H_i defect in amorphous In-Ga-Zn oxide, cation ratio In:Ga:Zn = 1:2:1, 171-atom sample no. 3, Fermi level at the conduction band minimum, against ½H2 | HISS (remark: a learned potential made the glass; the activation energy is too high, to judge by measurements) | lowest formation energy plus long-range migration barrier (charge +1): 0.88 eV